With r²SCAN, we obtain for PaAs (space group Fm-3m) a crystallographic density Dx of 10.53 g/cm^3, a cohesive energy of 5.77 eV atom⁻¹ and a total density of states (TDOS) at EF of 0.81 per eV per atom.
With HSE06+D3, we obtain for Sn₂GeSi (space group I-42d) a computed E_gap of 0.9 eV.
With Boltzmann transport at a constant relaxation time (r2SCAN's bands fitted to HSE06's, with spin-orbit coupling), we obtain for alpha-GeTe (space group R3m) a CRTA Seebeck coefficient α at an n-type doping level of 10²¹ cm⁻³ and 600 K of -124 μV/K, a m*_cond (p = 10²¹ cm⁻³, T = 600 K) of 0.24 m0, a p-type Seebeck coefficient S (CRTA, p = 10²¹ cm⁻³, T = 600 K) of 67 μV/K, an n-type power factor anisotropy at 600 K (best-axis peak over worst-axis value at the same doping) of 1.2, a peak σS² along the most favourable axis relative to σS² along the least favourable axis at equal p-type doping (600 K) of 2.2 and a Nv*K* (n-type, n = 10²¹ cm⁻³, T = 600 K) of 29.6.
Calculations on Ba₅SrFe₄Ga₂Si₃O₂₁ (space group P2) with r2SCAN+U yield a magnetic moment of 0.0 μ_B/atom.
With r²SCAN, we obtain for Ac₃Os (space group R-3c) a magnetic moment of 0.0 μ_B/atom.
Calculations on FeCoB₂ (space group Pmc2₁) with r²SCAN yield a formation energy of -0.2 eV atom⁻¹.
Calculations on Cd₂AuGaTe₄ (space group I-42m) with r²SCAN yield an atomic volume of 32 Å³ per atom.
With Boltzmann equation in r2SCAN, we obtain for Gd₃AsO₃ (space group C2/m) (temperature: 300) (remark: without scattering by spins) a r²SCAN-calculated mean κph at 300 K of 2.7 W/(m K), a lattice thermal conductivity along the least conductive direction at 300 K (BTE, r2SCAN) of 1.89 W/(m K) and a ratio of maximum to minimum directional lattice thermal conductivity at 300 K from the Boltzmann transport equation with the r2SCAN functional of 2.15.
Calculations on ZrNb₂C₃ (space group I4/mmm) (spin-orbit: if heavy) with isotropic Eliashberg theory in r2SCAN yield a superconducting Tc within the isotropic approximation to Eliashberg theory of 14.3 K.
With rev-vdW-DF2, we obtain for Ba₃Ir (space group Cmcm) a formation energy of -0.2 eV atom⁻¹.
Calculations on MoNF (space group P6₃mc) with r2SCAN+D4 yield a crystallographic density Dx of 5.86 g/cm^3, an E_hull (compound itself excluded from the hull) of 510 meV atom⁻¹ and a total density of states (TDOS) at EF of 0.24 per eV per atom.
With HSE06, we obtain for SrAgHfTaO6 (space group P21) (temperature: 300) a largest principal value of the lattice thermal conductivity tensor at 300 K (HSE06) of 2.70 W/(m K), an average lattice thermal conductivity without isotope scattering at 300 K from the Boltzmann transport equation using HSE06 of 2.38 W/(m K), a 4-phonon scattering normalised by total scattering for heat-transporting modes at 300 K (phonon Boltzmann equation, HSE06 hybrid DFT) of 15.2 %, a thermal-conductivity-weighted median phonon mean free path at 300 K from HSE06 BTE calculations of 4.5 nm, a κL along a at 300 K (HSE06, BTE) of 2.70 W/(m K) and a HSE06 phonon thermal conductivity in the b direction at 300 K from Boltzmann transport theory of 2.62 W/(m K).
Calculations on Sc₃ZrN₄ (space group Pm-3m) (spin-orbit: if heavy) with phonons alone in r2SCAN, at 300 K yield an intrinsic (phonon-limited) resistivity ρe-ph at T = 300 K (r²SCAN plus SOC correction, if any) of 11.74 μΩ cm and an electron λ_mfp (300 K, r2SCAN, any SOC correction applied) of 16.4 nm.
With r²SCAN, we obtain for MoB₄ (space group Immm) a crystallographic density Dx of 5.44 g/cm^3, an E_hull (compound itself excluded from the hull) of 96 meV atom⁻¹, a cohesive energy of 6.25 eV atom⁻¹ and a total density of states (TDOS) at EF of 0.07 per eV per atom. In experiments on MoB4 (hexagonal), the density is 6.18 g/cm³ (theoretical density).
With phonons alone in r2SCAN, at 300 K, we obtain for LiCoPd₂Be₁₄ (space group P3m1) (spin-orbit: if heavy) an intrinsic (phonon-limited) resistivity ρ at 300 K of 17.54 μΩ cm and an electron λ_mfp (300 K, r2SCAN, any SOC correction applied) of 10.0 nm.
With r2SCAN+rVV10, we obtain for TaIrGe (space group F-43m) a crystallographic density Dx of 13.93 g/cm^3, an E_hull (compound itself excluded from the hull) of -156 meV atom⁻¹ and a cohesive energy of 7.35 eV atom⁻¹.